Calculated properties

Calculations on the orthorhombic ZrTi2N3(001) surface (space group Immm) (13.9 Å film) with DFT (PBE) yield a surface formation energy of 2.70 J m⁻².
Calculations on the hexagonal RhCu(11-20) surface (space group P-6m2) (5.3 Å film) with DFT (PBEsol) (remark: doubtful: it includes the strain energy of another functional's geometry) yield a surface formation energy of 2.33 J m⁻².